First-principles data

With r2SCAN meta-GGA, we obtain for CaF₂ in No. 225 (C1 (fluorite) structure, fully relaxed tensile deformation in the [111] direction) (remark: past the first instability in r2SCAN) a transverse strain (along [1-10], at 12.5% tensile strain) of -3.4 %, a transverse strain (along [1-10], at 15% tensile strain) of -3.9 %, a transverse strain (along [1-10], at 17.5% tensile strain) of -4.3 % and a transverse strain (along [1-10], at 20% tensile strain) of -4.7 %.
Calculations on SiO₂ in No. 152 (low-quartz structure, compression ∥ [101̄0], zero lateral and shear stresses) with r2SCAN meta-GGA yield a transverse strain (along [-12-10], at 23% compressive strain) of 4.6 % and a transverse strain (along [-12-10], at 24% compressive strain) of 5.0 %.